compound & system & functional & remark & ¹⁷O quadrupole coupling constant (C_Q) [MHz] \\
\hline
amorphous InGaZnO4 (cooled at 3 K/ps) & O atom (bonded to 1 In and 3 Zn; 3.27 Å from the defect) at an O vacancy holding one H (charge -1; as H on metal; the missing O was bonded to 1 In, 1 Ga and 1 Zn; nearest metals In at 1.7 Å, Ga at 1.8 Å, Zn at 2.1 Å, Zn at 2.8 Å and Ga at 3.1 Å) & LAK on r2SCAN geometries & such values missed their lab check; a learned potential made the glass; metals trap two of the electrons, and in HSE06 such forms are almost never as stable as charge +1 & 2.64 \\